First-principles data

According to PBE, hexagonal close-packed Mo has a density ρ of 9.910 g/cm^3, a mean nearest-neighbor separation of 2.756 Å, a lattice parameter a of 2.756 Å, a unit cell dimension c of 4.889 Å and a minimum distance from Mo to any other atom of 2.756 Å. In experiments on Mo (Im-3m), the density is 10.1 g/cm³ (298 K, rounded value).
At the PBEsol level, Ta4WCN4 [P3m1, #156] shows a density ρ of 15.22 g/cm^3, a mean nearest-neighbor separation of 2.191 Å, a lattice parameter a of 2.930 Å, a unit cell dimension c of 14.32 Å and a ⟨d⟩ from the Ta site to its 6 NNs of 2.228 Å.